CdMgAl$_{2}$Ga$_{2}$O$_{8}$ [Imm2, #44] was studied in PBEsol, where its mean distance from Al to its 6 nearest neighbours equals 1.937 Å.
MgCdAl$_{2}$In$_{2}$S$_{8}$ [Imm2, #44] was studied in r2SCAN, where its mean distance from Al to its 6 nearest neighbours equals 2.457 Å.
Sc$_{6}$Al$_{3}$GaN$_{10}$ [Amm2, #38] was studied in r2SCAN, where its mean distance from Al to its 6 nearest neighbours equals 2.158 Å.
WAlN$_{2}$ [Cm, #8] was studied in PBE, where its mean distance from Al to its 6 nearest neighbours equals 2.081 Å.